Simulation summary

## ordered Mg$_{0.75}$Zn$_{0.25}$O [Cmmm], biaxially strained by -1% in the (001) plane
DFT-LDA results
volume: 9.1 Å³/atom